Sc5Ir3 (space group P63/mcm, no. 193) | r²SCAN+SOC | DOS within ~0.4 eV of EF: 0.731 states/eV per atom
TaW2Mo4 (space group I4mm, no. 107) | BEEF-vdW | DOS within ~0.4 eV of EF: 0.485 states/eV per atom
TiMo7 (space group P4/mmm), V substituting for Mo (site 2 of 4), 1 in 28 | DFT-r2SCAN | DOS within ~0.4 eV of EF: 0.543 states/eV per atom
Hf2ZnC (space group R-3m, no. 166), neutral Hf monovacancy, supercell of 28 atoms | r²SCAN+SOC | DOS within ~0.4 eV of EF: 0.410 states/eV per atom
La2Pt4Al3Sn (space group P-4m2, no. 115), neutral Pt monovacancy (site 1 of 3), supercell of 30 atoms | rVV10 | DOS within ~0.4 eV of EF: 0.565 states/eV per atom
TiRhPdCu (space group Pmmm, no. 47), neutral Ti monovacancy, supercell of 32 atoms | HISS | DOS within ~0.4 eV of EF: 0.250 states/eV per atom
NbMoWSe6 (space group Cm, no. 8) | HSE03 | DOS within ~0.4 eV of EF: 0.304 states/eV per atom
SrScSb (space group P4/nmm, no. 129), neutral Sc on the Sb site, supercell of 24 atoms | DFT-HSE06 | DOS within ~0.4 eV of EF: 0.783 states/eV per atom
HfNb2Fe9 (space group R-3m, no. 166) | optPBE-vdW | DOS within ~0.4 eV of EF: 1.252 states/eV per atom | near-EF spin polarization: -11.43 % | largest local spin magnetic moment μ_spin: 1.496 Bohr magnetons
SnSbTe3 (space group P21/m, no. 11), P dopant on a Sb site, 1 in every 8 substituted | BEEF-vdW | DOS within ~0.4 eV of EF: 0.481 states/eV per atom
IrBi2O6 (space group Pc, no. 7), Sn dopant on a Bi site (site 2 of 2), 25% Sn doping | optB86b-vdW | DOS within ~0.4 eV of EF: 0.429 states/eV per atom
TaWMoP3 (space group P-6m2, no. 187), Zr dopant on a Ta site (site 1 of 2), 1 in every 6 substituted | r²SCAN+SOC | DOS within ~0.4 eV of EF: 0.404 states/eV per atom
NaCl-type InP, Ca dopant on an In site, 1 in every 16 substituted | HSE12 | DOS within ~0.4 eV of EF: 0.385 states/eV per atom
Sr2Ni4SnSb3 (space group P-4m2, no. 115) | optB88-vdW | DOS within ~0.4 eV of EF: 0.596 states/eV per atom
BaSrPdAg (space group C2, no. 5) | vdW-DF | DOS within ~0.4 eV of EF: 0.503 states/eV per atom
HfZrCoSi2 (space group C2/m, no. 12), neutral C interstitial, supercell of 30 atoms | DFT-HSE06 | DOS within ~0.4 eV of EF: 0.362 states/eV per atom
Zr3Ni4Ge2Si2 (space group C2/m, no. 12) | DFT-r2SCAN | DOS within ~0.4 eV of EF: 0.377 states/eV per atom
Ba2Au (space group I4/mcm), neutral Ba vacancy, 24-atom cell | DFT-HSE06 | DOS within ~0.4 eV of EF: 0.773 states/eV per atom
Sr2AgGe2 (space group C2/m, no. 12), neutral Ge interstitial, supercell of 30 atoms | WC | DOS within ~0.4 eV of EF: 0.340 states/eV per atom
YSc6N7 (space group Immm, no. 71) | DFT-PBEsol | DOS within ~0.4 eV of EF: 0.044 states/eV per atom
Hf2ZrTaS8 (space group C2/m, no. 12) | r²SCAN+D3(BJ) | DOS within ~0.4 eV of EF: 0.307 states/eV per atom
L21 MnCo2Sn, Ag dopant on a Mn site, 25% Ag doping | DFT-PBEsol | DOS within ~0.4 eV of EF: 0.693 states/eV per atom | near-EF spin polarization: 2.09 % | total spin magnetic moment of the cell: 16.08 Bohr magnetons | largest local spin magnetic moment μ_spin: 3.143 Bohr magnetons
Ba2Zr6O13 (space group C2/m, no. 12), neutral O monovacancy (site 1 of 7), supercell of 42 atoms | HISS | DOS within ~0.4 eV of EF: 0.072 states/eV per atom
HfZrBi (space group I4mm, no. 107), neutral Bi monovacancy, supercell of 27 atoms | r²SCAN+SOC | DOS within ~0.4 eV of EF: 0.808 states/eV per atom